Crystal  System  Functional  Result
ligand redistribution Ta(CH3)3Cl2(g) + AlH3(g) → TaH(CH3)3Cl(g) + AlH2Cl(g)  -  ωB97X-D3(BJ)  r(Ta–H) for the bond formed in the first product 1.75 angstrom; Mayer's bond order for the new tantalum-hydrogen bond in the first-listed product 0.96; Hirshfeld charge q(Ta) in the first product 0.65 e; Al–Cl internuclear separation for the new bond in the second-listed product 2.10 angstrom; second-product Mayer bond order for the newly created Al–Cl bond 1.18; q_Hirshfeld(Al) in product 2 0.52 e
gaseous TaHF3  name: trifluorohydridotantalum  ωB97X-D3(BJ)  Ta-H internuclear distance 1.756 angstrom; min. Ta-F distance (centre to ligand) 1.869 angstrom; center-to-ligand d_max(Ta–F) 1.880 angstrom; smallest ∠(F–Ta–F) 104 degrees; largest fluorine–tantalum–fluorine bond angle 139 degrees; smallest ∠(F–Ta–H) 94 degrees
gaseous TaHCl2⁺  doublet, cation of: dichlorohydridotantalum  ωB97X-D3(BJ)  Ta-H internuclear distance 1.740 angstrom; r(Ta-Cl) (center to ligand) 2.192 angstrom; bond angle ∠(Cl–Ta–Cl) 118 degrees; Cl–Ta–H angle 111 degrees
ligand redistribution TaBr5(g) + Si2H6(g) → TaHBr4(g) + SiH3SiH2Br(g)  -  ωB97X-D3(BJ)  r(Ta–H) for the bond formed in the first product 1.72 angstrom; Mayer's bond order for the new tantalum-hydrogen bond in the first-listed product 0.95; Hirshfeld charge q(Ta) in the first product 0.47 e; Si–Br internuclear separation for the new bond in the second-listed product 2.23 angstrom; second-product Mayer bond order for the newly created Si–Br bond 1.11; net charge on the second product's reaction-site silicon from Hirshfeld population analysis 0.22 e